Simulation summary

With DFT (r2SCAN), we obtain for the He interstitial (Heᵢ) in Hf₃Zr₆Pb₂C₆ (P3̄1m, no. 162) a ΔM_tot of the cell on adding one He atom of 0.74 Bohr magnetons. With r2SCAN+rVV10, we obtain for Ag₄Sn₇Se₁₆ (R3̄m, no. 166) a B_0 of 38 GPa. With DFT (r2SCAN), we obtain for Ba₃MgAu₅ (Pmmn, no. 59) a specific surface energy of the easiest face in its most favourable termination of 0.34 J/m^2 and a work function of the most stable termination of the lowest-energy surface of 2.09 eV. With DFT (r2SCAN), we obtain for PdSn (Pnma, no. 62) a ρ_calc of 9.60 g/cc, an energy relative to the most stable decomposition products of -45 meV per atom, an atomization energy per atom of 4.19 eV atom⁻¹ and a N(E_F) of 0.25 per eV per atom. Calculations on the (130) surface of orthorhombic InS (Pnnm) with r2SCAN+rVV10 yield a surface energy per unit area of 0.71 J/m^2. With DFT (r2SCAN), we obtain for NaSr2O(PO4) (I4/mcm) a formation enthalpy of -2.81 eV atom⁻¹. With DFT (r2SCAN), we obtain for the RhNb₂O₆(001) surface (P4₂/mnm, no. 136) a surface energy per unit area of 0.78 J/m^2. With DFT (r2SCAN), we obtain for NaBaAgSiO4 (P-421m) a magnetization M of 0.00 μB/atom. With r2SCAN+rVV10, we obtain for digallium trisulfide (Ga₂S₃) (P6₃cm, no. 185) a self-trapping energy for holes of 0.23 eV and a hole polaron level above the VBM of 0.69 eV. With DFT (r2SCAN), we obtain for Ca6GeO8 (Fm-3m) a formation enthalpy of -2.95 eV atom⁻¹. Calculations on the ScNi₃Cu₂(201) surface (P2₁3, no. 198) with DFT (r2SCAN) yield a work function of 4.15 eV. With DFT (r2SCAN), we obtain for RbTaNb₂O₈ (P2/c, no. 13) a formation enthalpy of -2.87 eV atom⁻¹. Calculations on the Cs₂GeSe₃(111̄) surface (C2/m, no. 12) with DFT (r2SCAN) yield an ionization potential of 4.39 eV. Calculations on La₂YIr (Pnma, no. 62) with DFT (r2SCAN) yield a magnetization M of 0.11 μB/atom. With DFT (r2SCAN), we obtain for the neutral O vacancy (V(O)) in double perovskite strontium aluminum niobate (O-rich growth conditions) a defect formation energy of 6.89 eV. Calculations on ScHfW₃C₅ (Pmm2, no. 25) with DFT (r2SCAN) yield a B_0 of 315 GPa. With DFT (r2SCAN), we obtain for the (221) surface of Rh2TiSn (Fm-3m) a surface energy per unit area of 1.40 J/m^2. Calculations on KHf2Se4 (Cmcm) with r2SCAN+rVV10 yield a largest atomic magnetic moment of 0.12 Bohr magnetons, a saturation magnetization of 0.03 T and an unsigned degree of spin polarisation at E_F of 57 %. With r2SCAN+rVV10, we obtain for Hf₂Te (P4/nmm, no. 129) a magnetization M of 0.00 μB/atom. With DFT (r2SCAN), we obtain for ThMgSbN (P4/nmm, no. 129) (elements: metals) (remark: another defect is cheaper) a minimum swap energy ΔE_swap over pairs of unlike atoms of 5.77 eV. Calculations on TiSi₇As₈S₈ (P1, no. 1) with rev-vdW-DF2 yield a formation enthalpy of -0.35 eV atom⁻¹. With DFT (PBEsol), we obtain for V46PbBi (P4/mmm) a formation enthalpy of 0.04 eV atom⁻¹. Calculations on GdAs₂₃Te₁₂Se₂₄ (Cm, no. 8) with r2SCAN+D3 (remark: the magnetic order is undecided) yield a magnetization M of 0.12 μB/atom. Calculations on Zr2AlN (P63/mmc) (compare: mixture) with DFT-LDA yield a LDA equilibrium volume of 15.77 Å³ per atom and an E_f (LDA) of -1.303 eV atom⁻¹.